Crystal & Case & Theory & Remark & Result \\
\hline
4H-SiC(11$\bar{2}$0) surface covered with nitrided SiO$_2$ & Si atom (bonded to 1 H at 1.75 Å and 4 C at 1.90 to 1.96 Å; bonded to the added H; 5.2 Å into the 4H-SiC from the interface) at interstitial H (charge -1; 3.8 Å into the 4H-SiC from the interface) in a stack & r2SCAN ΔSCF on HSE06 geometries & atoms' shifts narrowly missed their lab check; one small model of the interface; the frozen core made Si's shifts 12% too large in test molecules & ΔE$_B$(Si 2p) relative to the mean E$_B$ inside the 4H-SiC without the defect -0.57 eV \\
SiO2 on Si(110) & Si atom (bonded to 3 O at 1.58 to 1.62 Å and 1 Cl at 2.01 Å; bonded to the added Cl; 4.2 Å into the amorphous SiO2 from the interface) at a Si dangling bond (backed by three O) with added Cl (charge 0; 4.6 Å into the amorphous SiO2 from the interface) in a stack & PBEsol ΔSCF on HSE06 geometries & atoms' shifts narrowly missed their lab check; one small model of the interface; the frozen core made Si's shifts 12% too large in test molecules & change in the same atom's Si 2p binding energy on introducing the defect 0.49 eV; Si 2p chemical shift due to initial-state effects, relative to the same atom in the defect-free system 0.65 eV; screening part of the defect-induced Si 2p core-level shift (same atom, with vs. without the defect) -0.16 eV \\